First-principles data

formula	symmetry	case	theory	result
La2AsO4(N3)	C2/m	-	r2SCAN+rVV10	average volume per atom 16.9 Å3/atom
AgCd2IO6	R3	-	r2SCAN	computed direct gap E_g^dir 0.43 eV
CsBaP7	P2_1/m	-	r2SCAN+rVV10	average volume per atom 29.8 Å3/atom
LiYNiSn	F-43m	-	r2SCAN+rVV10	conduction-band effective mass 0.78 m₀
NaMnSb	P4/nmm	-	mBJ	computed minimum direct gap minus fundamental gap with the modified Becke–Johnson potential 0.52 eV
MgSc3O4	Pm-3m	-	r2SCAN	crystallographic density D_x 4.31 g/cm3; E_hull (compound itself excluded from the hull) 245 meV atom⁻¹; atomisation energy per atom 6.12 eV atom⁻¹; total DOS at the Fermi energy 0.31 per eV per atom
BaAg2O2	P6/mmm	-	r2SCAN+rVV10	formation energy per atom -0.98 eV atom⁻¹
Li2ThP2	P-3m1	temperature: 600, doping: 21	a relaxation time of 10 fs in r2SCAN with spin-orbit coupling	n-type PF_max (600 K, τ = 10 fs) 48.7 μW/(cm K²); p-type power factor maximised over carrier concentration at 600 K for a 10 fs scattering time 80.4 μW/(cm K²)